DFT results

Zr randomly substituted for Ti in orthorhombic titanium silicide TiSi₂ (Fddd) (6.2 defects per 100 lattice sites, i.e. 19% of the Ti sublattice) was studied in GGA-PBEsol, where its shortest distance from Zr to the nearest Zr equals 3.16 Å, its shortest distance from Zr to the nearest Ti equals 3.16 Å, its shortest distance from Zr to the nearest Si equals 2.59 Å, its shortest distance from Ti to the nearest Ti equals 3.15 Å, its shortest distance from Ti to the nearest Si equals 2.51 Å and its shortest distance from Si to the nearest Si equals 2.48 Å.